Computed values

According to HSE06 on r²SCAN geometries, an O atom (bonded to 1 In, 1 Ga and 1 Zn at 1.81 to 2.14 Å) in low-density a-InGaZnO₄ model with ρ = 5.24 g·cm⁻³ (defect-free, melt-quenched sample 7) (remark: such values missed their lab check; a learned potential made the glass) has a quadrupole coupling C_Q of ¹⁷O of 3.70 MHz.